## SrPbMo2O8 (I-4)
GGA-PBEsol results
energy of formation: -2.3 eV per atom

## CdGe2Br6 (C2/m)
r2SCAN+rVV10+SOC results
energy of formation: -0.9 eV per atom

## NaScPoTe (R-3m)
GGA-PBEsol results
energy of formation: -1.0 eV per atom

## In2PN (P3m1)
GGA-PBEsol results
energy of formation: 0.1 eV per atom